A Zn atom (bonded to 5 O; 3.37 Å from the defect) at interstitial H (charge -1; as H on metal; nearest metals Ga at 1.6 Å, Zn at 2.2 Å, Zn at 2.6 Å, Ga at 3.1 Å and Ga at 3.2 Å) in amorphous In-Ga-Zn-O (In:Ga:Zn = 1:2:1) was studied in r²SCAN (remark: such values missed their lab check; a learned potential made the glass; usually not the lowest form at this charge; includes a lasting rearrangement of the glass), where its quadrupole coupling C_Q of ⁶⁷Zn equals 23.9 MHz and its field-gradient asymmetry η equals 0.51.